DFT results

Formula  Space group  System  Theory  Remark  Mean electronic relative permittivity  Long-wavelength refractive index (mean over directions)
ordered CsPbBr₀.₅Cl₂.₅  #8  -  DFT (PBEsol)  -  3.701  1.924
BaCaCdS3  Cmcm  -  r²SCAN+D3(BJ)  -  4.892  2.212
ZrTiN2O  Fmm2  -  DFT (r2SCAN)  -  6.461  2.542
Sr₄Sb₂O  #107  -1.2% (001) biaxial strain  DFT (PBEsol)  doubtful  8.743  2.957
KRbLaYTe2S2  P2/m  -  DFT (PBEsol)  -  5.712  2.390
YCuSnS3  Ama2  -  DFT (r2SCAN)  -  8.077  2.842
KBaP  #216  -  DFT (PBEsol)  doubtful  6.186  2.487
SrCu2Se2  I4/mmm  -  DFT (PBEsol)  doubtful  11.62  3.409